First-principles data

Ge in Fd-3m, ordered alloy with Si on 1 of 32 Ge sites, neutral Ge31Si cell of symmetry I-43m, in tension along [111], other stresses relaxed
functional: DFT-PBEsol
remark: not checked against measurements; earlier instabilities weren't tested
ideal tensile strength σ_ideal at the first Cauchy stress maximum: 13.9 GPa
nominal tensile strain at the stress maximum: 17.5 %
ideal tensile strength change (σ_alloy − σ_host)/σ_host: 2.0 %

Ga2O3 in the amorphous state, Ga atom (bonded to 5 O; 3.57 Å from the defect) at an O vacancy (charge +2; the missing O was bonded to 3 Ga; nearest metals Ga at 1.6 Å, Ga at 2.5 Å, Ga at 2.7 Å, Ga at 3.2 Å and Ga at 3.3 Å)
functional: LAK on r²SCAN geometries
remark: such values missed their lab check; a learned potential made the glass
⁷¹Ga quadrupolar coupling constant C_Q: 24.6 MHz

layered perovskite Sr4Ti3O10 (Ruddlesden-Popper type) with Ba occupying 2 of the Sr sites in every 2 formula units, lowest arrangement found, stress-free, space group Cm, the ideal Ruddlesden-Popper cell's axes a ≤ b
functional: DFT-PBEsol
remark: the same calculation in PBEsol on the r2SCAN+rVV10 structure missed its lab check
aa component of the electronic dielectric tensor: 5.81
high-frequency relative permittivity ε∞ in the b direction: 5.81
cc component of the high-frequency dielectric tensor ε∞: 5.57

amorphous Ga-Zn oxide (Ga:Zn = 1:2), Ga atom (bonded to 4 O at 1.80 to 1.90 Å) (the higher in coupling of 2 such), defect-free, quenched sample 5
functional: HSE06 on r²SCAN geometries
remark: such values missed their lab check; a learned potential made the glass
⁷¹Ga quadrupolar coupling constant C_Q: -11.0 MHz

non-crystalline In–Ga–Zn oxide with [In]:[Ga]:[Zn] = 2:1:3, O atom (bonded to 1 In and 2 Zn; 2.86 Å from the defect) at interstitial H (charge +1; as a hydroxyl; nearest metals Zn at 2.4 Å, In at 2.7 Å, In at 2.7 Å, Zn at 2.9 Å and Zn at 3.0 Å)
functional: DFT-r2SCAN
remark: not checked against measurements; a learned potential made the glass; without the cell's charged background, about 0.2 eV higher per unit of positive charge; with the core hole its sign may differ
initial-state oxygen 1s core-electron binding energy minus its mean value in the film without defects: -0.46 eV
initial-state ΔBE(O 1s) vs. the same atom without the defect: 0.11 eV

rutile TiO2, substitutional Ir impurity at the Ti site, charge +2, spin 3/2, about D2h symmetry, nucleus: O with 3 Ti at 1.93 to 2.00 Å, 3.5 Å from the atom with the most spin, mean of 4 alike
functional: PBEsol on HSE06 geometries
remark: the sign means little, as η is near 1
¹⁷O quadrupolar coupling constant CQ: 0.81 MHz

HfZrO4 (hafnium zirconium oxide) in Pc, pair made of the H interstitial and a substitutional Y impurity at the Hf site, polar orthorhombic phase, Hf and Zr in alternate (001) planes, charge +1, spin 1/2, about C1 symmetry, nucleus: Zr with 7 O at 2.09 to 2.27 Å, 2.11 Å from the atom with the most spin
functional: PBEsol on HSE06 geometries
quadrupole interaction constant eQV_zz/h for zirconium-91: -20.8 MHz
∫(ρ↑ − ρ↓) dV over the atom's Voronoi cell: -0.008 electrons

F/NH-terminated a-Si3N4 (4.3 F/nm², 4.3 NH/nm²), etch step (*N)2SiF2 + H(g) → (*N)SiF2• + *NH (H• breaking the Si-N back bond, from the N side; once the site has reacted with 1 HF), site with one Si initially coordinated to two F (1.58, 1.58 Å) and two N (1.72, 1.74 Å), cleavage of its 1.74 Å bond, 1.16 nm² surface cell
functional: HSE06-D3(BJ)//r²SCAN+rVV10
remark: one patch of a glass that a learned potential made; one site of one small amorphous model; the surface is metastable, as it has a lower form
calculated energy gap Eg of the thin slab with its surface states prior to the reaction: 5.05 eV
highest occupied level of the slab relative to the vacuum level before reaction: -6.97 eV
pre-reaction lowest unoccupied energy level of the slab with respect to vacuum: -1.92 eV